Computed values

| compound | symmetry | functional | result |
|---|---|---|---|
| CaAu4Al8Si | P4mm, no. 99 | r²SCAN | N_3d(EF) of Ca in states/(eV·Ca atom) 0.28; N_5d(EF) of Au in states/(eV·Au atom) 0.052; N_3p(EF) of Al in states/(eV·Al atom) 0.27; N_3p(EF) of Si in states/(eV·Si atom) 0.26 |
| GdMo2SbO9 | C2/c, no. 15 | r²SCAN | E_form -2.37 eV atom⁻¹ |